{"formula": "Cu", "sg": "Fm-3m", "case": "Cl-P pair (Cl on Cu's site and P on Cu's site), 108-site supercell", "xc": "RPBE on rescaled r²SCAN geometries", "remark": "the same calculation in r2SCAN missed its lab check on indium's pairs in Cu and Ag; the two sharing one site, which wasn't tried, may be lower", "binding energy of the lowest-energy configuration found (positive = attractive) [eV]": 0.185}